Calculated properties

When TiAg15 (No. 47) is calculated with r2SCAN, the computed band gap is 0.00 eV.

When RuO4 (ruthenium(VIII) oxide) (No. 15) is calculated with HSE06, the computed band gap is 3.54 eV.